Simulation summary

Crystal, Method, Remark, Single-path hopping rate in the most favorable direction at 25 °C [s⁻¹], Single-path hopping rate in the most favorable direction at 100 °C [s⁻¹], Single-path hopping rate in the most favorable direction at 250 °C [s⁻¹], Single-path hopping rate in the most favorable direction at 400 °C [s⁻¹]
one silver atom adsorbed on a 1T-phase ZrS₂ monolayer, transition-state theory on PBEsol with r2SCAN+rVV10's prefactor, the same calculation in r2SCAN+rVV10 missed its lab check on barriers, 4.8e+07, 4e+08, 4.5e+09, 1.7e+10